First-principles data

## tetragonal Sr2CuGaO3S (No. 129), (100) facet, slab thickness = 5.8 Å
DFT-HSE06 results
valence band maximum below the vacuum level: 3.5 eV

## orthorhombic ordered InSe0.5S0.5 (No. 31), (110) facet, slab thickness = 7.6 Å
DFT-r2SCAN results
valence band maximum below the vacuum level: 5.8 eV

## Na5InS4 (P21/m), (100) surface, 13.4 Å film
DFT-PBEsol results
valence band maximum below the vacuum level: 4.2 eV

## monoclinic InMnI3 (No. 12), (110) facet, slab thickness = 8.5 Å
DFT-PBEsol results
remark: not the ground state
valence band maximum below the vacuum level: 5.7 eV

## orthorhombic Mg2C3 (No. 58), (001) facet, slab thickness = 3.7 Å
HISS results
valence band maximum below the vacuum level: 4.4 eV

## orthorhombic Cu2SiS3 (No. 44), (010) facet, slab thickness = 10.8 Å
MS0 results
valence band maximum below the vacuum level: 4.7 eV

## tetragonal Cd5OS4 (No. 119), (100) facet, slab thickness = 4.1 Å
DFT-r2SCAN results
remark: doubtful: the cells may differ in a second way, such as a distortion that only some of them made, so their differences needn't come from the stated change
valence band maximum below the vacuum level: 5.9 eV

## HfO2 (Pmn21), (010) surface, 10.2 Å film
DFT-r2SCAN results
valence band maximum below the vacuum level: 8.2 eV